alpha-Al2O3 (space group #167), Fe interstitial defect, charge +1, spin 3/2, about Ci symmetry, nucleus: Al with 6 O at 1.84 to 1.98 Å, 3.68 Å from the atom with the most spin, mean of 2 alike | PBEsol on HSE06 geometries (remark: the isotropic part lacks core polarization) | ²⁷Al isotropic hyperfine coupling constant: 3.94 MHz | axial hyperfine coupling constant b of ²⁷Al with A∥ = a + 2b: 0.56 MHz